ωB97X-D3(BJ) predicts that the gas-phase MoO₂F₂ + SiH₂Cl₂ silylation product complex before separation into MoO₂(SiHCl₂)F and HF (S = 0) has an entropy relative to the separated reactants at 298 K and 1 bar of -144.6 J/(mol K) and a sum of Hirshfeld charges on the atoms of the first reactant of -0.18 e.
ωB97X-D3(BJ) predicts that the product complex of the vapor-phase ligand redistribution NbBr₅ + Al(CH₃)₂Cl → NbBr₄Cl + Al(CH₃)₂Br (S = 0) has an entropy relative to the separated reactants at 298 K and 1 bar of -179.7 J/(mol K), a bromine–aluminum interatomic distance for the additional bond joining the reactants of 2.45 angstrom, a Br–Al Mayer BO (additional inter-reactant bond) of 0.56 and a sum of Hirshfeld charges on the atoms of the first reactant of 0.13 e.
ωB97X-D3(BJ) predicts that an intermediate of the gas-phase insertion CrO2Cl2 + SiH2 → CrO2(SiH2Cl)Cl (singlet, with both the old and the new bonds) has an entropy relative to the separated reactants at 298 K and 1 bar of -158.7 J/(mol K), a chromium–hydrogen interatomic distance for the additional bond joining the reactants of 2.07 angstrom, a Cr–H Mayer BO (additional inter-reactant bond) of 0.21 and a sum of Hirshfeld charges on the atoms of the first reactant of -0.05 e.
ωB97X-D3(BJ) predicts that the reactant complex for MoOF₄(g) + SiF(OH)(OSiH₃)₂(g) → MoO(OSiF(OSiH₃)₂)F₃(g) + HF(g) (singlet; second reactant: a molecular model of a silanol beside a fluoride; surface modeled: silica) has an entropy relative to the separated reactants at 298 K and 1 bar of -186.2 J/(mol K) and a sum of Hirshfeld charges on the atoms of the first reactant of -0.06 e.
ωB97X-D3(BJ) gives the reactant complex of the gas-phase abstraction Ru(CH2CHCHCH2)(PhEt) + H → Ru(cyclo[C(CH2CH2)CHCHCHCHCH])(CH2CHCHCH2) + H2 (doublet; PhEt: ethylbenzene) an entropy relative to the separated reactants at 298 K and 1 bar of -95.4 J/(mol K), a ruthenium–hydrogen interatomic distance for the additional bond joining the reactants of 1.62 angstrom, a Ru–H Mayer BO (additional inter-reactant bond) of 0.82, a sum of Hirshfeld charges on the atoms of the first reactant of 0.11 e and an excess of spin-up over spin-down electrons on the first reactant's atoms of 0.91.
ωB97X-D3(BJ) predicts that the reactant complex of the gas-phase ligand exchange SiHCl3 + Al(N(CH3)2)3 → SiHCl2N(CH3)2 + Al(N(CH3)2)2Cl (S = 0) has an entropy relative to the separated reactants at 298 K and 1 bar of -182.0 J/(mol K), a silicon–aluminum interatomic distance for the additional bond joining the reactants of 2.71 angstrom, a Si–Al Mayer BO (additional inter-reactant bond) of 0.18, a hydrogen–aluminum interatomic distance for the additional bond joining the reactants of 1.69 angstrom, a H–Al Mayer BO (additional inter-reactant bond) of 0.51 and a sum of Hirshfeld charges on the atoms of the first reactant of -0.14 e.
ωB97X-D3(BJ) predicts that an intermediate of the gas-phase silylation Pt(CH3)2(cod) + Si2H6 → Pt(SiH3)(CH3)(cod) + SiH3CH3 (singlet, whose only reacting bonds are the old Pt-C and the new Pt-Si; cod: 1,5-cyclooctadiene) has an entropy relative to the separated reactants at 298 K and 1 bar of -190.2 J/(mol K), a platinum–silicon interatomic distance for the additional bond joining the reactants of 2.33 angstrom, a Pt–Si Mayer BO (additional inter-reactant bond) of 0.86 and a sum of Hirshfeld charges on the atoms of the first reactant of 0.25 e.
ωB97X-D3(BJ) gives an intermediate of the gas-phase oxidative addition Ir(MeCp) + CH4 → IrH(MeCp)(CH3) (multiplicity = 3, bonds present: both old and new) an entropy relative to the separated reactants at 298 K and 1 bar of -133.7 J/(mol K), an iridium–hydrogen interatomic distance for the additional bond joining the reactants of 1.99 angstrom, an Ir–H Mayer BO (additional inter-reactant bond) of 0.17, a sum of Hirshfeld charges on the atoms of the first reactant of -0.10 e and an excess of spin-up over spin-down electrons on the first reactant's atoms of 1.85.
ωB97X-D3(BJ) gives the reactant complex of the gas-phase reaction MoH2Cp2 + Si(OH)(NH2)3 → MoH(OSi(NH2)3)Cp2 + H2 (singlet; second reactant: a molecular model of a silanol on nitride; surface modeled: silicon nitride) an entropy relative to the separated reactants at 298 K and 1 bar of -170.2 J/(mol K) and a sum of Hirshfeld charges on the atoms of the first reactant of 0.06 e.
ωB97X-D3(BJ) gives the reactant complex of the gas-phase reaction MoH2Cp2 + SiH3NHSiH3 → MoH(N(SiH3)2)Cp2 + H2 (singlet; second reactant: a molecular model of an imide bridge; surface modeled: silicon nitride) an entropy relative to the separated reactants at 298 K and 1 bar of -162.1 J/(mol K) and a sum of Hirshfeld charges on the atoms of the first reactant of 0.10 e.
ωB97X-D3(BJ) gives the reactant-side complex on the gas-phase abstraction pathway from ScCl₃ + H to ScCl₂ + HCl (multiplicity: doublet) an entropy relative to the separated reactants at 298 K and 1 bar of -82.9 J/(mol K), a scandium–hydrogen interatomic distance for the additional bond joining the reactants of 2.01 angstrom, a Sc–H Mayer BO (additional inter-reactant bond) of 0.45, a sum of Hirshfeld charges on the atoms of the first reactant of -0.03 e and an excess of spin-up over spin-down electrons on the first reactant's atoms of 0.57.
ωB97X-D3(BJ) predicts that the product complex of the gas-phase ligand exchange Ir(MeCp)(cod) + Al(CH3)3 → Ir(CH3)(cod) + Al(MeCp)(CH3)2 (singlet; cod: 1,5-cyclooctadiene) has an entropy relative to the separated reactants at 298 K and 1 bar of -196.5 J/(mol K), an iridium–aluminum interatomic distance for the additional bond joining the reactants of 2.46 angstrom, an Ir–Al Mayer BO (additional inter-reactant bond) of 0.53 and a sum of Hirshfeld charges on the atoms of the first reactant of 0.19 e.
ωB97X-D3(BJ) gives the product complex of the gas-phase reaction Hf(N(CH3)2)4 + Si(OH)(NH2)3 → Hf(OSi(NH2)3)(N(CH3)2)3 + HN(CH3)2 (singlet; second reactant: a molecular model of a silanol on nitride; surface modeled: silicon nitride) an entropy relative to the separated reactants at 298 K and 1 bar of -234.8 J/(mol K), a hafnium–silicon interatomic distance for the additional bond joining the reactants of 2.92 angstrom, a Hf–Si Mayer BO (additional inter-reactant bond) of 0.12, a hafnium–nitrogen interatomic distance for the additional bond joining the reactants of 2.49 angstrom, a Hf–N Mayer BO (additional inter-reactant bond) of 0.40 and a sum of Hirshfeld charges on the atoms of the first reactant of 0.05 e.